Calculated properties

Zn3PI3 (Pm) by GGA-PBEsol (remark: without LO-TO splitting) => top optical phonon 383 cm⁻¹
Co2ZnSn (Fm-3m, cubic) by PET-OMat-S (machine-learned potential) => energy of formation 0.0 eV per atom
CdZn2STe2 (C222) by PET-OMAD-S (machine-learned potential) => lowest optical phonon at the zone centre (negative if imaginary) 21.34 cm⁻¹
AlBN2 (Pmc21), at 6 GPa by PET-OMat-S (machine-learned potential) => mean lattice thermal conductivity at 300 K 71.84 W/(m K), mean lattice thermal conductivity at 300 K with a single isotope of each element 73.01 W/(m K)
NaRbK2OI2 (I4mm, tetragonal) by GGA-PBEsol (remark: doubtful) => mean electronic relative permittivity 3.155, long-wavelength refractive index (mean over directions) 1.776
Ag2CdGeTeSe3 (Cm) by r2SCAN+SOC (remark: doubtful: it includes the strain energy of another functional's geometry) => energy of formation -0.3 eV per atom
CsK3S2 (P-4m2, tetragonal) by r²SCAN => volume 37 Å³ per atom
Sn3As2SeS5 (P1, triclinic), ε_biax = +0.5% in the (010) plane by GGA-PBEsol => lattice constant a 6.574 Å, lattice constant b 6.771 Å, lattice constant c 7.066 Å, density 4.496 g/cm³, mean distance to the nearest neighbour 2.457 Å, shortest distance from As to its first shell of neighbours 2.275 Å
HfMnCoGe (F-43m) by WC => volume 13 Å³ per atom
spinel nickel germanate by mBEEF => net moment 0.6 μB per atom
MnPbAl2 (I4/mmm, tetragonal), using the MnGaAl2 cell parameters by HISS (remark: doubtful; without LO-TO splitting) => top optical phonon 318 cm⁻¹
BaCa2P2 (P-3m1), +3% uniaxial strain along [11-20] by MS-PBEl => energy relative to the unstrained cell 4.563 meV/atom, uniaxial stress, positive in tension 1.516 GPa
Zr4GaO2S (P-6m2, hexagonal) by HSE => computed band gap 0.0 eV
InGaB3As5 (Cm, monoclinic) by r2SCAN+D3(BJ)-ATM => hole mass (harmonic mean over directions) 0.261 m_e, energy of mixing from InGa4As5 and InB4As5 in the Imm2 structure 65.14 meV/atom
beta-cristobalite silicon dioxide (I-42d, tetragonal) by HSE => computed band gap 7.7 eV [measured: SiO2 (quartz, P3121): band gap = 9.0 eV (approximate)]
Ba2ZrTiO6 (Fm-3m, cubic), uniaxially strained by -0.75% along [111] by r²SCAN => static permittivity 114
In4Sn2TeS (I-4, tetragonal), using the Ga4Sn2TeS cell parameters by GGA-PBEsol (remark: without LO-TO splitting) => top optical phonon 316 cm⁻¹
MgAuZn2 (I4/mmm) by r2SCAN-L => density of states within about 0.2 eV of the Fermi level 0.230 states/eV per atom, mean Fermi velocity 10.19 10⁵ m/s, Drude plasma energy (mean over directions) 6.891 eV, Drude plasma energy (in the basal plane) 7.418 eV, Drude plasma energy (along c) 5.694 eV, resistivity times mean free path, ρλ (mean over directions) 12.60 10⁻¹⁶ Ω m²
Mg2ZnCd3O6 (P1, triclinic) by r²SCAN (remark: doubtful) => mean electronic relative permittivity 4.316, long-wavelength refractive index (mean over directions) 2.078
CaMn2P2 (P-3m1), +0.75% uniaxial strain along [0001] by TPSS (remark: doubtful) => volume 17 Å³ per atom
Li2MgZnAs2 (P-4m2, tetragonal) by SCAN => energy of mixing from LiMgAs and LiZnAs in the F-43m structure 17.66 meV/atom
LaPdCuZn (R3m, rhombohedral) by GGA-PBEsol => lowest optical phonon at the zone centre (negative if imaginary) 86.83 cm⁻¹
RbCdP (P6_3/mmc, hexagonal) by PBEsol+D3(BJ) => elastic Debye temperature 250.9 K
LiKSSe4 (I-4, tetragonal) by r²SCAN => volume 31 Å³ per atom